{"compound": "Nb impurity at the bcc-Mo Σ11(113)[1-10] STGB", "system": "one solute atom per 0.99 nm²", "method": "GGA-PBEsol", "remark": "the same calculation in r2SCAN missed its lab check", "ΔE_seg for the most stable segregation site, bulk Mo substitutional reference (negative = attractive) [eV]": -0.52}